Computed values

When Hf(NMe2)4 adsorbed on bare rutile TiO2(110) (coverage 0.87 per nm², intact) is calculated with r2SCAN+rVV10 (remark: partly dissociated, with a bond stretched by over 18%; the gap nearly closes, so it's sensitive to the cell and method; at best metastable, as a reacted form is lower in r2SCAN+rVV10), the deformation energy of the surface is 3.02 eV, the deformation energy of the adsorbate is 4.12 eV, the interaction energy of the deformed adsorbate and surface is -9.78 eV and the nonlocal dispersion term of the adsorption energy is -1.25 eV.

When W(NtBu)2(NMe2)2 adsorbed on chlorinated monoclinic HfO2(-111), with 2.3 terminal Cl and 6.9 bridging Cl per nm² (coverage 0.57 per nm², intact) is calculated with r2SCAN+rVV10, the deformation energy of the surface is 0.00 eV, the deformation energy of the adsorbate is 0.02 eV, the interaction energy of the deformed adsorbate and surface is -0.84 eV and the nonlocal dispersion term of the adsorption energy is -0.68 eV.

When (1,3-cyclohexadiene)(methylcyclopentadienyl)iridium adsorbed on hydroxylated α-Al2O3(0001), with 15.3 bridging OH per nm² (coverage 0.73 per nm², intact) is calculated with r2SCAN+rVV10, the deformation energy of the surface is 0.02 eV, the deformation energy of the adsorbate is 0.01 eV, the interaction energy of the deformed adsorbate and surface is -0.91 eV and the nonlocal dispersion term of the adsorption energy is -0.51 eV.

We ran r2SCAN+rVV10 on adsorbed CF2 on amorphous SiO2 at an OH coverage of 4.1 groups per nm² (coverage 0.69 per nm², intact) (remark: one small patch, and a learned potential made the glass; the surface is metastable, as it has a lower form; at best metastable, as a reacted form is lower in r2SCAN+rVV10) and found that its deformation energy of the surface is 0.04 eV, its deformation energy of the adsorbate is 0.01 eV, its interaction energy of the deformed adsorbate and surface is -0.61 eV, its nonlocal dispersion term of the adsorption energy is -0.13 eV, its zero-point energy change on adsorption is 0.05 eV and its highest harmonic wavenumber of the adsorbate is 1276 cm-1.

When HfCp2Cl2 adsorbed on Si(100)-(2×1), with one H on each dimer atom (coverage 0.85 per nm², intact) is calculated with r2SCAN+rVV10, the deformation energy of the surface is 0.01 eV, the deformation energy of the adsorbate is 0.02 eV, the interaction energy of the deformed adsorbate and surface is -0.55 eV and the nonlocal dispersion term of the adsorption energy is -0.46 eV.

When RuCp2 adsorbed on Ru(0001), with a full layer of H in fcc hollows (coverage 0.99 per nm², intact) is calculated with r2SCAN+rVV10, the deformation energy of the surface is 0.00 eV, the deformation energy of the adsorbate is 0.00 eV, the interaction energy of the deformed adsorbate and surface is -0.60 eV and the nonlocal dispersion term of the adsorption energy is -0.50 eV.

When AlCl3 adsorbed on bare Ge(111), with adatoms and rest atoms (2×2) (coverage 0.60 per nm², intact) is calculated with r2SCAN+rVV10, the deformation energy of the surface is 0.26 eV, the deformation energy of the adsorbate is 0.58 eV, the interaction energy of the deformed adsorbate and surface is -2.49 eV, the nonlocal dispersion term of the adsorption energy is -0.31 eV, the zero-point energy change on adsorption is 0.01 eV and the highest harmonic wavenumber of the adsorbate is 514 cm-1.

When GeCl4 adsorbed on β-Si3N4(0001) with 6.0 NH2 and 6.0 NH per nm² (coverage 0.67 per nm², intact) is calculated with r2SCAN+rVV10 (remark: a bond of the surface opens), the deformation energy of the surface is 2.40 eV, the deformation energy of the adsorbate is 2.56 eV, the interaction energy of the deformed adsorbate and surface is -5.56 eV, the nonlocal dispersion term of the adsorption energy is -0.45 eV, the zero-point energy change on adsorption is 0.02 eV and the highest harmonic wavenumber of the adsorbate is 436 cm-1.

We ran r2SCAN+rVV10 on OH adsorbed on a freestanding MoS2 monolayer with one S vacancy per 16 top-layer S sites (coverage 0.72 per nm², intact) and found that its deformation energy of the surface is 0.17 eV, its deformation energy of the adsorbate is 0.01 eV, its interaction energy of the deformed adsorbate and surface is -4.04 eV, its nonlocal dispersion term of the adsorption energy is -0.16 eV, its zero-point energy change on adsorption is 0.15 eV and its highest harmonic wavenumber of the adsorbate is 3655 cm-1.

We ran r2SCAN+rVV10 on HCOOH/Ta(110), clean surface (coverage 0.81 per nm², intact) and found that its deformation energy of the surface is 0.22 eV, its deformation energy of the adsorbate is 3.61 eV, its interaction energy of the deformed adsorbate and surface is -6.54 eV, its nonlocal dispersion term of the adsorption energy is -0.34 eV, its zero-point energy change on adsorption is -0.02 eV and its highest harmonic wavenumber of the adsorbate is 3674 cm-1.

We ran r2SCAN+rVV10 on Hf(OEt)4 adsorbed on bare W(110) (coverage 0.67 per nm², intact) and found that its deformation energy of the surface is 0.58 eV, its deformation energy of the adsorbate is 3.02 eV, its interaction energy of the deformed adsorbate and surface is -7.60 eV and its nonlocal dispersion term of the adsorption energy is -1.26 eV.

We ran r2SCAN+rVV10 on Ga(NMe2)3 adsorbed on bare Cu(111) (coverage 0.67 per nm², intact) and found that its deformation energy of the surface is 0.24 eV, its deformation energy of the adsorbate is 1.57 eV, its interaction energy of the deformed adsorbate and surface is -4.08 eV and its nonlocal dispersion term of the adsorption energy is -0.95 eV.

When TiCl4 adsorbed on TiN(111), with a full layer of NH in the places of the next N (coverage 1.08 per nm², intact) is calculated with r2SCAN+rVV10 (remark: an idealized termination), the deformation energy of the surface is 0.05 eV, the deformation energy of the adsorbate is 0.21 eV, the interaction energy of the deformed adsorbate and surface is -1.40 eV, the nonlocal dispersion term of the adsorption energy is -0.34 eV, the zero-point energy change on adsorption is -0.01 eV and the highest harmonic wavenumber of the adsorbate is 478 cm-1.